Computed values

At the HISS level, the (110) facet of Zn2RuSc2 (I4/mmm) (6.8 Å thick film) shows a work function of 4.12 eV. At the PBEsol level, the (110) facet of LaMg4Ba3 (P4/mmm) (5.9 Å thick film) (remark: doubtful: this method may have relaxed the cell to another structure than the given one) shows a work function of 2.60 eV. According to LDA, the (11-20) surface of TiPdGe (P63mc) (8.4 Å film) has a work function of 4.64 eV. According to r2SCAN, the (110) facet of InPdPtY (F-43m) (11.8 Å thick film) has a work function of 3.63 eV. According to r2SCAN, the (100) facet of MoTaSi (Pnma) (6.8 Å thick film) has a work function of 3.64 eV. At the HISS level, a slab model of the (0001) surface of MnCr2 (thickness ≈ 12 Å, indexed as {111} in the underlying cubic cell, V substituted for the outermost Cr) shows a work function of 3.40 eV. According to rVV10, the (110) facet of Pt2MoSiGe2 (Pmc21) (9.9 Å thick film) has a work function of 4.84 eV. According to r2SCAN, the (10-11) surface of Ti2Pd2Sn (R-3m) (3.7 Å film) has a work function of 3.80 eV. According to HSE06, the (10-10) facet of Sn6CuCo (R-3) (8.8 Å thick film) has a work function of 4.18 eV. According to r2SCAN, the (100) surface of BaIrAs2 (Cmcm) (11.5 Å film) has a work function of 3.32 eV. According to optPBE-vdW, the (0001) surface of Mg4Zn3 (P63/m) (4.6 Å film) (remark: doubtful) has a work function of 4.00 eV. At the PBEsol level, a slab model of the (100) surface of AlZn2Cu (film thickness ~9 Å, plane indexed on the ordered lattice, Ga replacing the outermost Al atoms) shows a work function of 4.51 eV.